{"formula": "GdCuGe", "sg": "P63/mmc", "xc": "PET-OMat-S (machine-learned potential)", "remark": "without LO-TO splitting", "highest Γ-point phonon frequency [cm⁻¹]": 227}
{"formula": "Sc2Pd2Sn", "sg": "R-3m", "xc": "MACE-MPA-0 (machine-learned potential)", "remark": "without LO-TO splitting", "highest Γ-point phonon frequency [cm⁻¹]": 217}
{"formula": "MgTi2Ga2", "sg": "#127", "xc": "PBEsol", "remark": "without LO-TO splitting", "highest Γ-point phonon frequency [cm⁻¹]": 303}
{"formula": "LaRh2P2", "sg": "#139", "xc": "PBEsol", "remark": "without LO-TO splitting", "highest Γ-point phonon frequency [cm⁻¹]": 391}